DFT results

According to rev-vdW-DF2, Ti(NH2)I4 adsorbed on N/Ti-terminated TiN(100) has a minimum adsorbate–surface Ti–N distance of 2.14 Å, a shortest Ti_ads–Ti_surf distance of 3.06 Å, a minimum adsorbate–surface I–Ti distance of 2.81 Å, a minimum adsorbate–surface N–Ti distance of 2.10 Å, a longest titanium-iodine bond length in the adsorbate of 2.85 Å and a d_Ti–N of the adsorbed species of 2.08 Å.